PBEsol run on trigonal PbSiGe2 [P3m1] finished: E_form = 0.26 eV per atom
PBE run on monoclinic Mn5O8 [C2/m] finished: E_form = -1.80 eV per atom
PBE run on InAl2P3 [P3m1] finished: E_form = -0.47 eV per atom
LDA run on orthorhombic NbPO5 (remark: doubtful: it includes the strain energy of another functional's geometry) finished: E_form = -2.82 eV per atom
RPBE run on post-perovskite MgGeO3 (remark: doubtful: it includes the strain energy of another functional's geometry) finished: E_form = -1.78 eV per atom [experimental value: MgGeO3 (phase not stated): formation enthalpy = -1208.3 kJ/mol (298 K)]
PBEsol run on orthorhombic ZrSiO4 [Ima2] finished: E_form = -3.00 eV per atom [experimental value: ZrSiO4 (zircon, I41/amd): formation enthalpy = -2023.8 kJ/mol (298 K)]
vdW-DF-cx run on cubic Ru4NbTi [F-43m] (remark: doubtful: it includes the strain energy of another functional's geometry) finished: E_form = -0.06 eV per atom
PBE run on orthorhombic FeTb2C4 [Ibam] finished: E_form = -0.29 eV per atom
PET-OMAD-S (machine-learned potential) run on orthorhombic Al2GaSb3 [Imm2] finished: E_form = -0.12 eV per atom
RPBE run on InGaSb2 [P3m1] (remark: doubtful: it includes the strain energy of another functional's geometry) finished: E_form = -0.15 eV per atom
r2SCAN run on LaC6 [Pm-3m] finished: E_form = 1.86 eV per atom
PBEsol run on hexagonal AlZr4Ge [P-6m2] finished: E_form = -0.52 eV per atom